Computed values

MS2 predicts that In2VPO8 (Amm2) (remark: doubtful: it includes the strain energy of another functional's geometry) has a ΔH_mix relative to InVO4 (Cmcm) and InPO4 (Cmcm) of 15.50 meV atom⁻¹.